Calculations on Tl2SeSO5 [P1] with HSE06 yield a calculated bandgap energy of 4.2 eV.
Calculations on RbAgTe [P-6m2] with HSE06 yield a calculated bandgap energy of 1.2 eV.